DFT results

[r²SCAN] hexagonal silicon carbide (SiC) in P63mc, 4H phase, strain applied normal to the (10-10) plane with in-plane lattice vectors fixed: longitudinal modulus (at small strain) = 528 GPa
[r²SCAN] SiO2 in P3121, α-quartz structure, in uniaxial strain normal to (10-10), lateral lattice held: longitudinal modulus (at small strain) = 79.0 GPa
[r²SCAN] Si3N4 in P63/m, β-Si3N4-type structure, in uniaxial strain normal to (0001), lateral lattice held: longitudinal modulus (at small strain) = 573 GPa
[r²SCAN] Cu in Fm-3m, in uniaxial strain normal to (110), lateral lattice held: longitudinal modulus (at small strain) = 264 GPa